Simulation summary

Calculations on As2KO8Ta [P-3m1, no. 164] with r2SCAN yield a density ρ of 4.41 g/cm^3, an energy above the convex hull of competing phases of 20 meV atom⁻¹ and an E_coh of 5.08 eV atom⁻¹.